Within PBEsol, a slab cut parallel to the (110) plane of FeCo5Al4 (≈8 Å thick, Al → Zn substitution at the outermost Al sites) is found to have a work function of 4.84 eV.
Within HSE06, HfZrCoNi(110) surface in Amm2 (film 5.0 angstroms in thickness) is found to have a work function of 3.87 eV.
A slab cut parallel to the (11-20) plane of NaTiS2 (≈10 Å thick, Na → Li substitution at the outermost Na sites) was studied in r2SCAN (remark: doubtful), where its work function equals 4.22 eV.
Within SCAN+rVV10, the (110) surface of MgHf2Zr in P4mm (4.4 Å film) is found to have a work function of 3.77 eV.
Within WC, HfTe4(110) surface in P4/mcc (film 18.4 angstroms in thickness) is found to have a work function of 4.29 eV.
Within PBEsol, a slab cut parallel to the (100) plane of WAgCu (≈11 Å thick, Ag → Ni substitution at the outermost Ag sites) is found to have a work function of 4.64 eV.
The (111) surface of Mg6In2N in Fm-3m (20.4 Å film) was studied in HSE06, where its work function equals 3.90 eV.
Ta4Mo3(100) surface in C2/m (film 10.1 angstroms in thickness) was studied in PBEsol, where its work function equals 4.19 eV.
Within HSE06, Pd2Au3CuSn6(10-10) surface in P-3m1 (film 3.6 angstroms in thickness) is found to have a work function of 4.51 eV.
TiTa2W2Mo4(100) surface in C2/m (film 19.2 angstroms in thickness) was studied in r2SCAN, where its work function equals 4.28 eV.
Within PBEsol, Mn3Fe2Co(010) surface in Cmm2 (film 7.9 angstroms in thickness) (remark: doubtful) is found to have a work function of 4.95 eV.
Within r2SCAN+D3(BJ)-ATM, Mg3RuRh2Sn3(10-10) surface in P-62m (film 13.0 angstroms in thickness) is found to have a work function of 4.26 eV.